formula	system	theory	remark	O 1s binding energy (referenced to the vacuum level of the adsorbate-free surface, calibrated to one measured line) [eV]	XPS chemical shift of O 1s from the substrate component [eV]
α-cristobalite SiO2(101) with 4.9 single silanols per nm²	O atom (in C2H7O3Si; bonded to C and Si; one of 2 alike) of the adsorbed product of the step O-Si(nPr)(OMe)2* + H2O → O-Si(OH)(OMe)2* + C3H8 (earlier: Si(nPr)(OMe)3 binds at O-H and loses OMe as MeOH), coverage 0.61 per nm²	HSE06 ΔSCF on r2SCAN+rVV10 geometries	its lab check passed, but had no case like this; the product may have lower forms	538.20	0.25